r²SCAN+rVV10 + harmonic transition-state theory on rescaled r²SCAN geometries and vibrations gives oxygen hopping between interstitial positions in purple plague (Fm-3m, no. 225) (remark: not checked against measurements) a base-10 logarithm of the diffusivity D (m²/s) at 100 °C of -10.8, a base-10 logarithm of the diffusivity D (m²/s) at 400 °C of -9.2, a base-10 logarithm of the diffusivity D (m²/s) at 800 °C of -8.5, an activation energy for diffusion from the Arrhenius slope at 400 °C of 0.26 eV and a log₁₀ of the diffusivity prefactor in m²/s at 400 °C of -7.2.
PBEsol + harmonic transition-state theory on rescaled r²SCAN geometries and vibrations gives a single O atom inserted into amorphous W2N (avg. over cells, w/o tunneling) (remark: not checked against measurements; a cell of the glass isn't fully settled; one hop may have a higher saddle; for H in metallic glasses such barriers are mostly above the measured ones; a learned potential made the glass; may be off by several orders of magnitude) a lg(D/(m²·s⁻¹)) at 25 °C of -50.4, a lg(D/(m²·s⁻¹)) at 100 °C of -41.6 and a lg(D/(m²·s⁻¹)) at 400 °C of -26.0.
r²SCAN + harmonic transition-state theory gives argon hopping between interstitial positions in copper (Fm-3m, no. 225) (in its equilibrium configuration Ar kicks out a host Cu atom and occupies its site) (remark: not checked against measurements; the small cell strains the interstitial, raising its energy; the small cell strains the saddle, raising its energy; most of the impurity would be trapped at vacancies, so a measured diffusivity would be lower; reaching this path from the most stable site may cost more) a base-10 logarithm of the diffusivity D (m²/s) at 100 °C of -13.8, a base-10 logarithm of the diffusivity D (m²/s) at 400 °C of -11.0, a base-10 logarithm of the diffusivity D (m²/s) at 800 °C of -9.6, an activation energy for diffusion from the Arrhenius slope at 400 °C of 0.49 eV and a log₁₀ of the diffusivity prefactor in m²/s at 400 °C of -7.3.
PBEsol + harmonic transition-state theory on rescaled r²SCAN geometries and vibrations predicts that a single O atom inserted into amorphous Ti42Si8N50 (avg. over cells, w/o tunneling) (remark: not checked against measurements; a saddle's energy may be too low, if the glass itself settled; for H in metallic glasses such barriers are mostly above the measured ones; a learned potential made the glass; may be off by several orders of magnitude) has a lg(D/(m²·s⁻¹)) at 25 °C of -46.6, a lg(D/(m²·s⁻¹)) at 100 °C of -38.6 and a lg(D/(m²·s⁻¹)) at 400 °C of -24.3.